InRhIrTi (space group I-4m2), Sc(Ti), 1 out of 8
functional: r²SCAN
lattice constant a: 4.249 Å
lattice constant c: 6.954 Å
mean distance from the doped site to its 12 nearest neighbours: 2.866 Å
change in volume per atom: 0.746 %

Sn2Al4La3 (space group C2/m)
functional: SevenNet-0 (machine-learned potential)
volume: 26.4 Å³/atom

NiRbC2N2Cl (space group I4/mmm), neutral Cl(N), cell size N_atoms = 28
functional: OFR2
net spin moment of the cell: 4 μB
largest spin moment on one atom: 1.523 μB

Mo5V2(001) surface (space group C2/m), 13.6 Å thick film
functional: r2SCAN+rVV10+SOC
work function: 3.81 eV

ordered InSe0.75S0.25, neutral V(In) (site 8 of 8) in a sheet, cell size N_atoms = 32
functional: r2SCAN+rVV10
remark: doubtful
electron affinity: 5.94 eV

PtSbSe(110) surface (space group Pmn2_1), 9.6 Å thick film
functional: r²SCAN
work function: 4.77 eV

Al3CuRh4 (space group Pmmm), neutral Cu(Rh) (next to 4 Al and 4 Cu), cell size N_atoms = 32
functional: r²SCAN
density of states within about 0.4 eV of the Fermi level: 0.320 states/eV per atom

PtSnZrSe4S2 (space group Cm)
functional: MS1
mean electron mass: 0.82 m_e